First-principles data

Calculations on Pt2Al [Pmma] (-1.5% biaxial strain parallel to (001)) with DFT-PBEsol yield a calculated band gap of 0.00 eV.
With DFT-PBEsol, we obtain for La4IrSeS2 [P2/m] (-1.2% uniaxial strain parallel to [001]) a density of states within about 0.2 eV of the Fermi level of 0.727 states/eV per atom, an energy relative to the unstrained cell of 0.942 meV/atom and a uniaxial stress, positive in tension of -0.942 GPa.
With DFT-HSE06, we obtain for LaZnHfAs3 [P2_1/m] (+2.4% uniaxial strain parallel to [001]) a calculated band gap of 0.00 eV.
With PBEsol+SOC, we obtain for CdZr2Mo [P4/mmm] (remark: doubtful) a mean Fermi velocity of 3.449 10⁵ m/s.
Calculations on Tl2Sc2As2O [I4/mmm] (constrained to the K2Sc2As2O lattice) with DFT-HSE06 yield a density of states within about 0.2 eV of the Fermi level of 0.077 states/eV per atom.
Calculations on TiFe3Ga2 [P4/mmm] with PBEsol+DMFT yield a largest lasting moment of a d shell in the paramagnet of 1.066 μB, a largest instantaneous moment of a d shell of 1.959 μB and a mass enhancement of the quasiparticles of 1.971.
With DFT-r2SCAN, we obtain for AuAgZn2 [Fm-3m] an elastic constant C44 of 59.44 GPa and a Poisson's ratio (Hill average) of 0.400.
Calculations on LaSc3As4Se4 [Pm] (+2.25% (010) biaxial strain, out-of-plane dimension fixed) with DFT-HSE06 yield a calculated smallest direct gap of 0.979 eV, an energy relative to the unstrained cell of 10.81 meV/atom and a mean in-plane stress, positive in tension of 3.515 GPa.
Calculations on Zr2O [P4_2/mnm] with DFT-r2SCAN yield a volume of 16.0 Å³ per atom.
Calculations on LuFeC2 [P4/nmm] with PET-OMat-S (machine-learned potential) yield a volume of 10.9 Å³ per atom.
Calculations on K2Zn2STeSe [Cm] with MACE-MPA-0 (machine-learned potential) (remark: without LO-TO splitting) yield a top optical phonon of 300 cm⁻¹.
Calculations on MnGe4S5 [I4] (constrained to the MnGe4Se5 lattice) with DFT-HSE06 yield a calculated band gap of 1.46 eV.
With DFT-r2SCAN, we obtain for InAt [Fm-3m] a volume of 44.2 Å³ per atom.
With rVV10, we obtain for C10H10Cl2N2Pd [C2/m] a mean electron mass of 2.09 electron masses.
Calculations on Ge3Bi2Se6 [R3m] (at 1 GPa) with rev-vdW-DF2 yield a volume of 25.1 Å³ per atom.
Calculations on SrY4S5 [R-3m] with PET-OMat-S (machine-learned potential) yield a lowest optical phonon at the zone centre (negative if imaginary) of 70.55 cm⁻¹.